Calculations on thermal ALD of Ir on Ir(111) from IrH(PF3)4, then NH3, then H2 (doses: 10 Pa for 2 s then 100 Pa for 10 s then 100 Pa for 10 s, with 5 s purges) with a mean-field microkinetic model on r2SCAN+rVV10//rev-vdW-DF2 (worse than guessing on published processes) (remark: this model missed its lab check; unlimited, CVD-like growth from an endless supply of gas) yield a net Ir deposition per ALD cycle at 300 °C of 0.40 atoms/nm².